Calculations on Sn-doped 3C-SiC (F-43m, 7.6×10²⁰ cm⁻³, 1.56% of Si sites substituted) (periodic dopants in the neutral charge state, lattice vectors of the r2SCAN-relaxed undoped host, spin-orbit effects omitted) with LAK on r²SCAN geometries (remark: the same calculation in HSE06 missed its lab check) yield a calculated change in the band gap on doping (between the host-like band edges) of -0.017 eV. With DFT (r2SCAN), we obtain for an O atom (bonded to 2 In and 1 Zn; 2.75 Å from the defect) at interstitial H (charge -1; as H on metal; nearest metals In at 1.8 Å, In at 2.1 Å, In at 2.9 Å, In at 2.9 Å and In at 3.2 Å) in amorphous indium gallium zinc oxide with an atomic ratio of In:Ga:Zn = 10:1:1 (remark: such values missed their lab check; a learned potential made the glass; usually not the lowest form at this charge) a quadrupole coupling C_Q of ¹⁷O of 4.59 MHz and a field-gradient asymmetry η of 0.70. Calculations on a germanium monovacancy in zinc-blende Si0.5Ge0.5 in F-43m, no. 216 (ordered compound, not a random alloy, M_tot(q = -1) = 1 μB, M_tot(q = -2) = 2 μB) with HISS (remark: the same atoms are lower as another defect; the spin is unsure; a lower electronic state was found; such values missed their lab check) yield a vertical emission energy if radiative (electron capture at charge -1) of 0.10 eV, a vertical photoionization energy (electron release from charge -2) of 0.54 eV, a vertical emission energy if radiative (hole capture at charge -2) of 0.81 eV and a vertical photoionization energy (hole release from charge -1) of 1.25 eV. Calculations on a free-standing ZrO2 slab (parent phase: polar orthorhombic Pca21, orientation: (001), cation layers: 3) (polarization along the c axis, (1×2) surface cell, 1 O²⁻ added to the positive side and 1 removed from the negative side per 53 Å²) with one-shot HSE06 on r²SCAN+rVV10 orbitals and geometries (remark: not checked against measurements; it may have no barrier to the lower form; only metastable) yield a surface energy (mean of both faces) of 1.8 J/m² and an energy relative to the bulk monoclinic (P21/c) phase of 1036.9 meV per cation. Calculations on the reaction of Ti(CH3)Cl3 with HCl to form TiCl4 and CH4 in the gas phase with PW6B95-D3(BJ)//ωB97X-D3(BJ) (remark: the same calculation in ωB97M-V missed its lab check on activation energies) yield an activation enthalpy at 298 K (from separated reactants, singlet path) of 50.0 kJ/mol. Calculations on AlCl adsorbed on Rh(111) with rev-vdW-DF2 (remark: this method missed its lab check) yield an adsorption energy (negative if bound) of -3.33 eV and a formation energy (against Al(s), HCl(g) and H2(g)) of -2.95 eV. With r²SCAN on r²SCAN+rVV10 geometries, we obtain for intact adsorbed MoOCl4 on TiN(111), with a full layer of O in the places of the next N, and H on one O in three (coverage 1.08 per nm²) (remark: an idealized termination; a bond of the surface opens) a work function with the adsorbate of 5.69 eV. With r²SCAN+rVV10//rev-vdW-DF2, we obtain for the reaction NH3* → NH2* + H* on Si-terminated ZrSi2(021) (axes c < a < b) (remark: the same calculation in rev-vdW-DF2 missed its lab check) an activation barrier from the adsorbed reactant of 0.85 eV and an energy of the transition state relative to the gas-phase reactant of -0.18 eV. Calculations on the neutral aqueous hydrolysis of Si(SiH3)2F-H (a molecular model of silicon) at the Si–H bond (associative mechanism, in pure water, 3 extra water molecules treated explicitly) with ωB97M-V/C-PCM//B3LYP-D4 (remark: this method missed its lab check) yield a Gibbs energy of the reactant complex relative to the separated reactants (25 °C) of 18.6 kJ/mol, a Gibbs energy of the intermediate relative to the separated reactants (adduct, 25 °C) of 78.6 kJ/mol, a Gibbs energy of the second transition state relative to the separated reactants (Si-H breaks and H transfer, 25 °C) of 82.2 kJ/mol and a Gibbs energy of the product complex relative to the separated reactants (25 °C) of -65.2 kJ/mol. With ωB97M-V//r²SCAN+rVV10, we obtain for HfCl4 adsorbed on a full inhibitor layer of acetylacetone (enol) (bound by Hacac + OH* → C5H7O2* + H2O; 3.1 per nm²), less one molecule per cell, on amorphous Ta2O5 with 4.7 OH per nm² (1.27 nm² cell) (remark: not checked against measurements; one patch of a glass that a learned potential made; the slab has a lower form) a molecular adsorption energy (negative if bound) of -2.71 eV. Calculations on the reaction OH* + benzotriazole → C6H4N3* + H2O on amorphous Al2O3 with 7.2 OH per nm² (1.11 nm² cell, gas at 10 Pa) with transition-state theory on optB88-vdW//r²SCAN+rVV10 (remark: not checked against measurements; one patch of a glass that a learned potential made; other bonds change too; the slab has a lower form) yield a Arrhenius activation energy of desorption of the gaseous product (250 °C) of 0.75 eV and a log10 of the rate constant of desorption of the gaseous product in s⁻¹ (250 °C) of 10.1. With DFT (r2SCAN), we obtain for an O atom (bonded to 2 In, 1 Ga and 1 Zn; 3.63 Å from the defect) at an O vacancy (charge +2; the missing O was bonded to 3 In and 1 Zn; nearest metals In at 2.2 Å, In at 2.4 Å, Zn at 2.5 Å, In at 2.5 Å and Zn at 3.1 Å) in amorphous form of InGaZnO4 (remark: not checked against measurements; a learned potential made the glass; without the cell's charged background, about 0.2 eV higher per unit of positive charge; with the core hole its sign may differ) an initial-state O 1s binding-energy shift (relative to its element's mean in the defect-free film) of 0.42 eV and an initial-state O 1s binding-energy shift (relative to the same atom without the defect) of 0.19 eV. With DFT-PBEsol, we obtain for a single Ir adatom at a close-packed step on the W(110) surface (remark: the same calculation in r2SCAN+rVV10 missed its lab check on metal adatoms) an adsorption energy at the step's foot, from the free atom (negative if bound) of -8.743 eV. With rev-vdW-DF2, we obtain for atomic H coadsorbed with 3.9 preadsorbed CN per nm² on Ru(0001) (slab area 1.02 × 10⁻¹⁴ cm² per cell) a net Bader charge on the adsorbate of -0.21 e, a work function change on adsorption of -0.01 eV and a highest harmonic wavenumber of the adsorbate of 1196 cm-1. Calculations on an ordered substitutional alloy with Ga occupying 1/16 of the Si sites in silicon (Si) in Fd-3m, no. 227 (Si15Ga (F-43m), uncharged cell, stretched in the [111] direction with all other strains free to relax) with DFT-PBEsol yield a true tensile stress (at 15% tensile strain) of 18.4 GPa, a true tensile stress (at 17.5% tensile strain) of 19.5 GPa, a true tensile stress (at 20% tensile strain) of 19.7 GPa and a true tensile stress (at 22.5% tensile strain) of 19.0 GPa. With RPBE//r²SCAN+rVV10, we obtain for the reaction HF(g) → HF(surface, split or whole) on surface formed by adsorbing HF on bare MgO(100) at an areal density of 2.8 nm⁻² (periodic surface cell, 1.41 nm² in area) (remark: not checked against measurements; a rebuilt layer, which a real surface needn't reach) a mean reaction energy (from zero up to this coverage) of -1.08 eV and a mean reaction energy (from 0.7 per nm² up to this coverage) of -1.22 eV.